Computed values

CsPd2Sb2 (I4/mmm) | r²SCAN+rVV10 | magnetic moment per atom: 0.00 Bohr magnetons per atom
Nd4Ni2PbSb3 (Pmm2) | DFT-r2SCAN (remark: 4f moments left out) | magnetic moment per atom: 0.00 Bohr magnetons per atom
tetragonal Rb₃BN₂ (No. 139) | r²SCAN+rVV10 | magnetic moment per atom: 0.00 Bohr magnetons per atom
rhombohedral BaSnAs₂O₆ (No. 166) | DFT-r2SCAN | magnetic moment per atom: 0.00 Bohr magnetons per atom
cubic YHO (No. 216) | r²SCAN+D4 | magnetic moment per atom: 0.00 Bohr magnetons per atom
melilite-type La₂Be₂GeO₇ | DFT-r2SCAN | magnetic moment per atom: 0.00 Bohr magnetons per atom
Na3InV2O8 (C2/m) | DFT-r2SCAN | magnetic moment per atom: 0.00 Bohr magnetons per atom
trigonal KRaBaPt (No. 156) | r²SCAN+rVV10 | magnetic moment per atom: 0.00 Bohr magnetons per atom